First-principles data

H-decorated V_O near the interface between the (001) face of monoclinic HfO2 and amorphous SiO2, 0.7 Å into the monoclinic HfO2 from interface 1 by HSE06 (remark: one site in one model; a metastable level; the passivant doesn't stay bonded at the defect; a nearby site is lower; a lower state of another sort isn't counted; its depth differs with its charge; this method missed its lab check) => transition level above valence band of monoclinic HfO2 (+2/+1) 1.41 eV